With r²SCAN, we obtain for polar orthorhombic (Pca21) HfO2 with Sc on 6.25% of the cation sites and compensating vacancies on 1.56% of the O sites ((111) film at +2% biaxial strain, one quasi-random Hf30Sc2O63 cell, uniform polarization reversal with the polar and spacer layers swapping roles) (remark: not checked against measurements) an energy of the reversed state relative to the start, with the dopants left in place of 3.5 meV per formula unit and a spontaneous polarization (half the charge switched along c) of 42.2 μC/cm².
Calculations on polar orthorhombic (Pca21) HfO2 with Sr on 3.12% of the cation sites and Nb on 6.25% of the cation sites (stress-free, one quasi-random Hf29Nb2SrO64 cell, uniform polarization reversal with the polar and spacer layers swapping roles) with GGA-PBEsol (remark: not checked against measurements) yield an energy of the reversed state relative to the start, with the dopants left in place of -0.9 meV per formula unit and a spontaneous polarization (half the charge switched along c) of 54.4 μC/cm².
With r²SCAN, we obtain for Pca2₁ Hf0.25Zr0.75O2 with 6.25% Ti on the cation sites (stress-free, one quasi-random Zr23Hf7Ti2O64 cell, uniform polarization reversal with the polar and spacer layers swapping roles) (remark: not checked against measurements) an energy of the reversed state relative to the start, with the dopants left in place of 0.5 meV per formula unit and a spontaneous polarization (half the charge switched along c) of 49.4 μC/cm².
Calculations on Y/F co-substituted polar orthorhombic Hf0.5Zr0.5O2, Y at 3.12% of the cation sublattice and F at 1.56% of the anion sublattice (stress-free, one quasi-random Zr16Hf15YO63F cell, uniform polarization reversal with the polar and spacer layers swapping roles) with r²SCAN+rVV10 (remark: not checked against measurements) yield an energy of the reversed state relative to the start, with the dopants left in place of 15.7 meV per formula unit and a spontaneous polarization (half the charge switched along c) of 52.3 μC/cm².